DFT results

When the reaction NH3(g) → N(surface) + 3/2 H2(g) on Si(100)-p(2×2) + 1.7 N/nm², adsorbed on the bare buckled-dimer surface (1.18 nm² slab cell) is calculated with rev-vdW-DF2//r²SCAN+rVV10 (remark: r2SCAN+rVV10 missed its lab check on metals; a rebuilt layer, which a real surface needn't reach), the mean reaction energy (from zero up to this coverage) is -0.32 eV.
When the reaction NH3(g) → N(surface) + 3/2 H2(g) on ruthenium (10-10) surface, bare before adsorption, with 8.7 × 10¹⁴ N atoms/cm² adsorbed (0.92 nm² slab cell) is calculated with r²SCAN+rVV10 (remark: this method missed its lab check; r2SCAN+rVV10's magnetism here may be an artefact), the mean reaction energy (from zero up to this coverage) is 0.30 eV.
When the reaction 1/2 F2(g) → F(surface) on GaAs(110) slab, initially bare, with F surface coverage of 5.9 atoms per square nanometre (1.35 nm² slab cell) is calculated with r²SCAN+rVV10 (remark: this method missed its lab check on metals; a rebuilt layer, which a real surface needn't reach), the mean reaction energy (from zero up to this coverage) is -3.61 eV and the mean reaction energy (from 4.4 per nm² up to this coverage) is -3.84 eV.
We ran rev-vdW-DF2//r²SCAN+rVV10 on the reaction S(g) → S(surface) on rhodium (100) surface, bare before adsorption, with 3.5 × 10¹⁴ S atoms/cm² adsorbed (1.15 nm² slab cell) (remark: r2SCAN+rVV10 missed its lab check) and found that its mean reaction energy (from zero up to this coverage) is -6.14 eV.
We ran rev-vdW-DF2//r²SCAN+rVV10 on the reaction NH2(surface) + HCl(g) → Cl(surface) + NH3(g) on β-Si3N4(10-10) (4.5 NH2/nm², 4.5 NH/nm²) after Cl substitution of 1.5 NH2/nm² (1.32 nm² slab cell) (remark: not checked against measurements) and found that its mean reaction energy (from zero up to this coverage) is -0.29 eV and its mean reaction energy (from 0.8 per nm² up to this coverage) is -0.23 eV.
We ran RPBE//r²SCAN+rVV10 on the reaction HF(g) → F(surface) + 1/2 H2(g) on gold (111) surface, bare before adsorption, with 27.5 × 10¹⁴ F atoms/cm² adsorbed (0.87 nm² slab cell) (remark: r2SCAN+rVV10 missed its lab check; a rebuilt layer, which a real surface needn't reach) and found that its mean reaction energy (from zero up to this coverage) is 1.41 eV.
When the reaction O(surface) + 2 HF(g) → 2 F(surface) + H2O(g) on originally unterminated anatase TiO2(001) in which 7.0 oxygen atoms per nm² have each been exchanged for 2 fluorine (1.28 nm² slab cell) is calculated with RPA@PBEsol//r²SCAN+rVV10 (remark: not checked against measurements; the starting surface has a lower form), the mean reaction energy (from zero up to this coverage) is -1.51 eV.
When the reaction 1/2 F2(g) → F(surface) on initially unpassivated 4H-SiC(11-20) with 18.6 nm⁻² adsorbed F (1.07 nm² slab cell) is calculated with RPBE//r²SCAN+rVV10 (remark: r2SCAN+rVV10 missed its lab check on metals; a rebuilt layer, which a real surface needn't reach), the mean reaction energy (from zero up to this coverage) is -3.73 eV and the mean reaction energy (from 14.9 per nm² up to this coverage) is -3.11 eV.
When the reaction OH(surface) + 1/2 Br2(g) → Br(surface) + 1/2 O2(g) + 1/2 H2(g) on GaN(10-10), with one OH on each top Ga and one H on each top N, after replacing 6.1 OH per nm² by Br (0.99 nm² cell) is calculated with rev-vdW-DF2//r²SCAN+rVV10 (remark: not checked against measurements), the mean reaction energy (from zero up to this coverage) is 1.60 eV.
We ran rev-vdW-DF2//r²SCAN+rVV10 on the reaction HF(g) → F(surface) + 1/2 H2(g) on W(110), with half a layer of O in threefold hollows (2×1), after adsorbing 7.1 F per nm² (1.13 nm² cell) (remark: r2SCAN+rVV10 missed its lab check; a rebuilt layer, which a real surface needn't reach) and found that its mean reaction energy (from zero up to this coverage) is -0.92 eV.
When the reaction H(surface) + 1/2 Br2(g) → Br(surface) + 1/2 H2(g) on diamond(100)-(2×1), with one H on each dimer atom, after replacing 15.8 H per nm² by Br (1.01 nm² slab cell) is calculated with rev-vdW-DF2//r²SCAN+rVV10 (remark: r2SCAN+rVV10 missed its lab check on metals; a rebuilt layer, which a real surface needn't reach), the mean reaction energy (from zero up to this coverage) is 1.57 eV.
We ran r²SCAN+rVV10 on the reaction 1/2 Cl2(g) → Cl(surface) on Ge(111)-Cl surface with 3.2 nm⁻² of additional adsorbed Cl on top of one Cl per top Ge atom (1.25 nm² slab cell) (remark: this method missed its lab check on metals; a rebuilt layer, which a real surface needn't reach) and found that its mean reaction energy (from zero up to this coverage) is -0.78 eV and its mean reaction energy (from 1.6 per nm² up to this coverage) is -0.97 eV.
When the reaction O(surface) + H2S(g) → S(surface) + H2O(g) on initially bare rutile GeO2(110), after replacing 1.9 O per nm² by S (1.07 nm² slab cell) is calculated with r²SCAN+rVV10 (remark: not checked against measurements; sensitive to the slab's thickness), the mean reaction energy (from zero up to this coverage) is 0.05 eV and the mean reaction energy (from 0.9 per nm² up to this coverage) is 0.10 eV.
We ran RPBE//r²SCAN+rVV10 on the reaction Br(g) → Br(surface) on molybdenum (211) surface, bare before adsorption, with 6.2 × 10¹⁴ Br atoms/cm² adsorbed (0.97 nm² slab cell) (remark: r2SCAN+rVV10 missed its lab check; r2SCAN+rVV10's magnetism here may be an artefact) and found that its mean reaction energy (from zero up to this coverage) is -3.45 eV.
We ran rev-vdW-DF2//r²SCAN+rVV10 on the reaction 1/2 O2(g) → O(surface) on silver (100) surface, bare before adsorption, with 18.1 × 10¹⁴ O atoms/cm² adsorbed (1.33 nm² slab cell) (remark: r2SCAN+rVV10 missed its lab check; a rebuilt layer, which a real surface needn't reach; the slab may be too thin) and found that its mean reaction energy (from zero up to this coverage) is -0.43 eV and its mean reaction energy (from 12.0 per nm² up to this coverage) is -0.37 eV.
We ran HSE06//r²SCAN+rVV10 on the reaction O(surface) + Br2(g) → 2 Br(surface) + 1/2 O2(g) on La2O3(0001) (hexagonal), starting from the bare surface, with 0.8 O per square nanometre exchanged for 2 Br apiece (1.20 nm² slab cell) (remark: not checked against measurements) and found that its mean reaction energy (from zero up to this coverage) is -1.14 eV.
We ran RPBE//r²SCAN+rVV10 on the reaction O(surface) + H2S(g) → S(surface) + H2O(g) on initially bare α-quartz SiO2(0001), closed by siloxane bridges, after replacing 7.0 O per nm² by S (1.44 nm² slab cell) (remark: not checked against measurements) and found that its mean reaction energy (from zero up to this coverage) is 1.06 eV and its mean reaction energy (from 4.9 per nm² up to this coverage) is 1.21 eV.
When the reaction Cl(g) → Cl(surface) on iridium (100) surface, bare before adsorption, with 3.4 × 10¹⁴ Cl atoms/cm² adsorbed (1.18 nm² slab cell) is calculated with rev-vdW-DF2//r²SCAN+rVV10 (remark: r2SCAN+rVV10 missed its lab check), the mean reaction energy (from zero up to this coverage) is -3.48 eV.
We ran RPBE//r²SCAN+rVV10 on the reaction Br(g) → Br(surface) on Si–Co–Si-terminated CoSi2(111) dosed from the pristine state to 12.8 adsorbed Br per nm² (1.10 nm² slab cell) (remark: not checked against measurements; a rebuilt layer, which a real surface needn't reach) and found that its mean reaction energy (from zero up to this coverage) is -2.04 eV.
When the reaction HCl(g) → HCl(surface, split or whole) on initially bare Cu2O(111), after adsorbing 4.8 HCl per nm² (1.24 nm² cell) is calculated with HSE06//r²SCAN+rVV10 (remark: not checked against measurements; a rebuilt layer, which a real surface needn't reach), the mean reaction energy (from zero up to this coverage) is -1.62 eV and the mean reaction energy (from 2.4 per nm² up to this coverage) is -1.14 eV.
We ran rev-vdW-DF2//r²SCAN+rVV10 on the reaction O(surface) + Cl2(g) → 2 Cl(surface) + 1/2 O2(g) on bare tetragonal SrTiO3(001), SrO-ended, after 0.8 O per nm² were each replaced by 2 Cl (1.21 nm² slab cell) (remark: not checked against measurements) and found that its mean reaction energy (from zero up to this coverage) is -2.66 eV.